Compound	Symmetry	Functional	Remark	Heat of formation [eV/atom]
AuCs$_2$Cl	R3m	HSE06	-	-1.14
Zr$_2$IClBr$_4$	Pm	HSE06+D3(BJ)	-	-1.74
CdCu$_2$SiSe$_2$Te$_2$	C2	LDA	doubtful: it includes the strain energy of another functional's geometry	-0.22
AuZrGe$_2$	P4/mmm	PBEsol	-	-0.47
SrAs$_2$	P2$_1$/m	LDA	doubtful: it includes the strain energy of another functional's geometry	-0.79
AlAg$_4$	Cmmm	r2SCAN	-	0.07
BaNa$_4$Sb$_2$	R-3m	r2SCAN+D4	-	-0.76
BiSb$_3$O$_2$Se$_4$	Cm	r2SCAN	-	-0.56